First-principles data

Calculations on the 96 O atoms in a-InGaZnO₄ (no defects, quench #7) with DFT (r2SCAN) (remark: such values missed their lab check; a learned potential made the glass) yield a mean abs(C_Q) of O-17 over all sites of 3.52 MHz, a site-averaged magnitude of the ¹⁷O NMR quadrupolar coupling C_Q (42 sites with 3 metal atoms in the first coordination shell) of 4.64 MHz and a site-averaged magnitude of the ¹⁷O NMR quadrupolar coupling C_Q (54 sites with 4 metal atoms in the first coordination shell) of 2.65 MHz.